DFT results

YTaO4 (I-4m2), (100) surface, 8.0 Å film; DFT-PBEsol (remark: doubtful: it includes the strain energy of another functional's geometry); surface energy 0.69 J/m2
LiPd2Sn (Fm-3m), (110) surface, 8.9 Å film; DFT (LDA) (remark: doubtful: it includes the strain energy of another functional's geometry); surface energy 1.14 J/m2
CuNi (C2/m, #12); DFT (LDA); shortest distance between two atoms 2.409 Å
Ga4AlN5 (I-4), (100) surface, 3.5 Å film; HSE06@PBE; calculated band gap 1.54 eV; vs expt.: Al0.2Ga0.8N (alloy, P63mc): optical gap = 3.88 eV (film, n-type, on sapphire, from transmission cut-off near 320 nm, nominal composition, optical transmission)